HSE06 + one-dimensional multiphonon theory predicts that the (Ga_Si + Pt_Si) complex in Si (silicon) (spin-polarized, total moment 0 μB at charge state +1 and 1 μB at charge state 0) (remark: from an extrapolated curve; such values missed their lab check badly, and real capture can be far faster) has a hole capture cross section by direct multiphonon emission at room temperature for the defect in charge state 0 of 6.3e-17 cm², a hole capture cross section by direct multiphonon emission at 150 K for the defect in charge state 0 of 1.2e-18 cm², a hole capture cross section by direct multiphonon emission at 450 K for the defect in charge state 0 of 3.9e-16 cm², a direct multiphonon rate coefficient for hole capture at room temperature into the defect with initial charge q = 0 of 9.8e-10 cm³/s and an apparent activation energy Eσ for hole capture at charge 0, from the cross-section near 300 K of 0.13 eV.
HSE06 gives the H_i defect in theta-alumina (charge 0, spin 1/2, about Cs symmetry, nucleus: O with 3 Al at 1.76 to 1.83 Å, 2.46 Å from the atom with the most spin) (remark: this charge is never the stable one) an isotropic hyperfine parameter a for ¹⁷O of -32.5 MHz, a ¹⁷O anisotropic HFCC A_aniso (A∥ = A_iso + 2A_aniso) of -6.98 MHz, a ¹⁷O quadrupole coupling constant of 3.60 MHz, a ηQ of 0.29, a N↑ − N↓ in the atom's Voronoi cell of 0.041 electrons and a PAW-sphere s spin population of the atom of 0.004 electrons.
r2SCAN predicts that the (H_i + H_i) complex in A-lanthanum oxide (charge +2, at a 4-fold site of O, C1 but nearly Cs symmetry, atom: one of the defect's two H, with 1 O and 3 La as neighbours) has a d(H···O) to the closest acceptor that O–H points towards of 1.68 Å, an O···O distance to the nearest acceptor that the O–H bond points toward of 2.66 Å and an O-H···O angle to the nearest acceptor that the O-H bond points toward of 178 °.
RPBE//rev-vdW-DF2 predicts that SiH3Cl adsorbed on Si/Ti-terminated C54-TiSi2(131) (axes a < b < c) (remark: the same calculation in rev-vdW-DF2 missed its lab check; some starts fell apart, so it may be short-lived) has an E_ads (negative if bound) of -0.70 eV and an E_f [SiH4(g)/HCl(g)/H2(g) reference] of -1.39 eV.
LDA predicts that a periodic stack of TiO2 and ZrO2 (100) layers sharing one rutile lattice (unstressed stack of alternating 2- and 2-cation-plane slabs, Pc space group, ideal rutile coordinate system) (remark: not checked against measurements; undoped rutile TiO2 comes out much too soft) has an avg. Ti polar shift ∥ a of 0.000 Å, an avg. Ti polar shift ∥ b of 0.001 Å and an average polar displacement of Ti along c of 0.208 Å.
r²SCAN-D4//PBE0-D3(BJ) predicts that the gas-phase reaction BMe2(OiPr) → BHMe2 + Me2CO (remark: not checked against measurements) has an enthalpy of activation at 298 K (one step) of 193.6 kJ mol⁻¹.
r²SCAN ΔSCF on r²SCAN+rVV10 geometries predicts that a Sn atom (in C6H17N3Sn; bonded to 3 N, and to O of the surface) of the adsorbed product of the step O-Sn(NMe2)3* + H → O-Sn(NMe2)2(NMeCH2)* + H2 (earlier: Sn(NMe2)4 binds at O-H and loses NMe2 as HNMe2) on (101) surface of α-cristobalite SiO2 with a single-silanol density of 4.9 nm⁻² (coverage = 0.61/nm2) (remark: not checked against measurements; the product may have lower forms; less sure, as electrons probably drifted into a level that the hole pulls down) has a core-level Sn 3d5/2 binding-energy shift (relative to Sn bonded to 4 N in gaseous Sn(NMe2)4) of 1.18 eV and a final-state (screening) part of the Sn 3d5/2 shift (relative to Sn bonded to 4 N in gaseous Sn(NMe2)4) of -0.60 eV.
optB88-vdW//rev-vdW-DF2 predicts that the reaction MoO(NH3)Cl3* → MoO(NH2)Cl3* + H* on Mo/N-terminated β-Mo2N(001) (remark: the same calculation in rev-vdW-DF2 missed its lab check) has an Ea from the adsorbed reactant of 1.42 eV.
HSE06 ΔSCF on r²SCAN geometries predicts that a vacancy of O next to interstitial H in HfZrO4 [Pc] (polar orthorhombic phase, Hf and Zr in alternate (001) planes, charge -3, on the O site with 2 Zr at 2.04 to 2.16 Å and 1 Hf at 2.13 Å, atom: Zr with 1 H at 2.13 Å and 6 O at 2.14 to 2.85 Å, 2.0 Å from the defect) (remark: such values missed their lab check, which had only other elements) has a Zr 3d core-electron binding energy shift (ΔCEBE) relative to the pristine lattice of -3.38 eV.
r²SCAN+rVV10 gives the reaction Ru(chd)(CO)3 → Ru(chd)(CO)2* + CO* (Ru(chd)(CO)3 = tricarbonyl(1,3-cyclohexadiene)ruthenium) on bare Cu(111) (0.88 nm² cell) (remark: not checked against measurements) a reaction energy with the products still adsorbed, referenced to the separated reactants of -1.77 eV.
PBE0-D3(BJ) predicts that the gas-phase reaction ZrCl4(thf) → ZrCl4 + THF (thf: tetrahydrofuran) (remark: not checked against measurements) has a bond dissociation enthalpy at 298 K of 82.5 kJ mol⁻¹ and a molar reaction entropy Δ_rS_m at 298 K and 1 bar of 157 J/(mol K).
transition-state theory on r²SCAN+rVV10 predicts that the reaction Cl* + H* → HCl(g) (recombinative desorption) at the two atoms of one dimer (Si-Cl and C-H) on otherwise H-terminated Si(001)-(2×1) (surface supercell of 2.36 nm²) (remark: this method missed its lab check on barriers; a lower path may exist; the products lie above the transition state) has a log10 k (k in s⁻¹) at 400 °C of -6.8, a log10 k (k in s⁻¹) at 600 °C of -2.0, a log10 k (k in s⁻¹) at 800 °C of 1.1 and a log10 k (k in s⁻¹) at 1000 °C of 3.2.
optB88-vdW//rev-vdW-DF2 predicts that SiHBr3 adsorbed on Si-terminated HfSi(210) (axes b < c < a) (remark: the same calculation in rev-vdW-DF2 missed its lab check on binding energies; some starts fell apart, so it may be short-lived) has a harmonic Gibbs free energy of adsorption at 10 Pa and 200 °C of -0.77 eV, a harmonic Gibbs free energy of adsorption at 10 Pa and 300 °C of -0.51 eV and a harmonic Gibbs free energy of adsorption at 10 Pa and 400 °C of -0.26 eV.
PBE0-D3(BJ)/SMD//B3LYP-D4 with no outer waters predicts that the aqueous conversion of [Ga(N2H5)(OH)(H2O)4]³⁺ (octahedral, singlet, ligand bound by 1 amine N, protonated at amine N) to [Ga(N2H4)(H2O)5]³⁺ (octahedral, singlet, ligand bound by 1 amine N) (balanced by liquid water; ligand, in any protonation state: hydrazine) (remark: not checked against measurements) has a Gibbs energy change under standard-state conditions at 25 °C of 5.4 kJ mol⁻¹.
RPBE on r²SCAN geometries gives Ag on Si's site in Ti5Si3 [P63/mcm] (remark: not checked against measurements) a solution energy of Ag relative to bulk Ag and bulk Si of 2.84 eV.
r²SCAN+rVV10 predicts that the ligand transfer F* + Al(CH3)3 → CH3* + AlF(CH3)2, which hands CH3 to a top Hf atom (originally bonded to 6 F) on HfF4(100) (cell area 1.52 nm²) has a Bader atomic charge of the reacting hafnium atom in the transition-state structure of 2.81 e, a Bader atomic charge of the reacting fluorine atom in the transition-state structure of -0.85 e, a Bader atomic charge of the reacting aluminum atom in the transition-state structure of 2.41 e and a Bader atomic charge of the reacting carbon atom in the transition-state structure of -0.54 e.
RPBE gives symmetric [1-100] tilt GB on the (11-27) plane in hcp Re (remark: the same calculation in r2SCAN missed its lab check; may depend on the cell's size) a specific grain boundary energy of 1.592 J m-2.
PBEsol on r²SCAN geometries gives the coherent twin interface on the (112) plane in W (tungsten) [Im-3m] (εzz = −3% (z ∥ plane normal), enthalpy at the corresponding fixed σzz) (remark: not checked against measurements) a fault energy per unit area of 893 mJ/m².
ωB97M-V/SMD//B3LYP-D4 gives the intermediate in the aqueous cleavage of the Si-N bond of Si(OH)3-NH2 (a cluster model of silicon nitride) by H3PO4 (2 further explicit waters, etchant at 1 mol/L, associative path; at this point: adduct) a Wiberg bond order between the central Si and the leaving N of 0.42, a q_IAO(central Si) of 1.86 e and an IAO partial charge of the leaving nitrogen atom of -0.77 e.
optB88-vdW//rev-vdW-DF2 gives the reaction Ru(CH3)Cp(CO)2* → Ru(cyclo[CCHCHCHCH])(CH3)(CO)2* + H* on Ru(0001) (remark: the same calculation in rev-vdW-DF2 missed its lab check; it probably has a faster way to split) an Ea from the adsorbed reactant of 0.30 eV and an apparent activation energy relative to the gas-phase reactant of -2.34 eV.
HSE06 on r²SCAN geometries predicts that an O atom (bonded to 3 In at 2.03 to 2.18 Å) in a-InGaZnO4 at a low density of 5.53 g/cm³ (defect-free quenched configuration #5) (remark: such values missed their lab check; a learned potential made the glass) has a ¹⁷O quadrupole coupling constant (C_Q) of 4.15 MHz.
r²SCAN-D4//PBE0-D3(BJ) gives the gas-phase reaction NbCl5(NH3) → NbCl5 + NH3 (remark: not checked against measurements) a bond dissociation enthalpy at 298 K of 102.9 kJ mol⁻¹.
B3LYP-D4/C-PCM with 12 explicit outer waters gives [Co(C6H5O3)(H2O)4]⁺(aq) (octahedral, quartet, ligand bound by 1 carbonyl O and 1 phenolic O; ligand, in any protonation state: maltolate) a mean bond length from Co to the ligand's phenolic O of 2.056 Å, a mean bond length from Co to the ligand's carbonyl O of 2.178 Å, a mean Co–O(water) bond distance of 2.147 Å, a number of H-bonds donated by the solute to the outer waters of 8 and a number of H-bonds accepted from outer-shell waters of 5.
PBEsol gives Ca,Ta co-doped antipolar orthorhombic Pbca ZrO2 with 3.12% Ca and 6.25% Ta on the cation sites (zero stress, one Zr29Ta2CaO64 special quasirandom structure (SQS)) (remark: not checked against measurements) an E − E_Pca2_1 of -11.6 meV per formula unit.
r²SCAN ΔSCF on r²SCAN+rVV10 geometries gives a surface Hf atom (bonded to 6 O, and to O of the adsorbate; 1.3 Å below the adsorbate-free surface's top heavy atom) beside the adsorbed product of the step MoO2Cl2 → MoO2Cl* + Cl* on clean m-HfO2(-111) (coverage = 0.76/nm2) (remark: its lab check passed, but had no case like this; the product may have lower forms; less sure for a transition metal in a compound) a ΔEB(Hf 4f7/2) relative to the substrate line of 0.23 eV, a Hf 4f7/2 BE shift from the substrate line (initial-state part only) of 0.17 eV and a ΔBE_final(Hf 4f7/2) vs. substrate peak of 0.06 eV.
r²SCAN+rVV10 predicts that the reaction SiH2Cl2(g) + H* → SiH2Cl* + HCl(g) (exchange with a surface group; the two bonds swap partners) at a surface Ge atom on H-covered Ge(110) (1.36 nm² cell) (remark: not checked against measurements) has a pre-reaction adsorption energy, negative when bound of -0.26 eV, an energy of the separated products relative to the separated reactants of 0.58 eV, an E(adsorbed products) − E(separated reactants), before desorption of 0.42 eV and an energy cost of desorbing the gaseous product from the surface of 0.16 eV.
ωB97M-V//ωB97X-D3(BJ) gives the splitting of GaF(OH)2⁺ in vacuum into neutral GaF(OH) and the OH cation (remark: not checked against measurements) a 0 K dissociation energy of 5.87 eV.
r2SCAN gives the 10 non-hydroxyl O atoms (those within 4 Å of the defect) at interstitial H (charge -1; as a hydroxyl; nearest metals Zn at 2.4 Å, Zn at 2.5 Å, In at 2.8 Å, In at 2.9 Å and In at 2.9 Å) in amorphous phase of In-Ga-Zn-O with 2:2:1 cation stoichiometry (remark: not checked against measurements; a learned potential made the glass; metals trap two of the electrons, and in HSE06 such forms are almost never as stable as charge +1; includes a lasting rearrangement of the glass; without the cell's charged background, about 0.2 eV higher per unit of positive charge) an average O 1s XPS binding-energy shift (initial-state approximation, referenced to the same atoms without the defect) of -0.11 eV.
binary-encounter-Bethe (BEB) theory on Hartree-Fock orbitals with an ωB97M-V threshold gives gaseous SbCl5 (name: antimony pentachloride) (remark: not checked against measurements) a maximum of the total ionization cross section σ_ion(E) for electron collisions of 18.1 Å² and an electron energy at the peak of the ionisation cross section of 71 eV.
r²SCAN on r²SCAN+rVV10 geometries gives the reaction Si-O + NH3 → Si-NH2 + H-O of one molecule with one Si-O bond in a-SiOC (9 at.% C, H-free, Si42C10O64 supercell) (site selected as typical, Si–O distance 1.66 Å, first shell of 3 O and 1 C for the attacked Si and 2 Si for the leaving O, Si–O–Si = 129°) (remark: not checked against measurements; the glass is a bond-switching model; other bonds change too) a ΔE(free molecule + empty glass → pre-reaction complex) of -0.44 eV.
r²SCAN-D4//ωB97X-D3(BJ) gives the gas-phase dissociation SiCl2(thf) → SiCl2 + THF (thf: tetrahydrofuran) (remark: not checked against measurements) an energy required to break the bond at T = 0 K of 0.82 eV.
r2SCAN predicts that the (Al_Si + v_N) complex in beta-silicon nitride (net charge 0, on the nitrogen lattice site with 3 N–Si bonds of 1.73 Å) (remark: the vacancy's electrons may be shared out unevenly) has a N Bader charge averaged over 3 atoms located 2.2 Å from the center of the defect of -2.32 e, a net Bader charge of one silicon atom located 2.2 Å from the centre of the defect of 2.24 e, a net Bader charge of one silicon atom located 2.3 Å from the centre of the defect of 2.29 e, a net Bader charge of one nitrogen atom located 2.7 Å from the centre of the defect of -2.29 e, a N Bader charge averaged over 2 atoms located 3.0 Å from the center of the defect of -2.31 e and a Si Bader charge averaged over 2 atoms located 3.1 Å from the center of the defect of 3.09 e.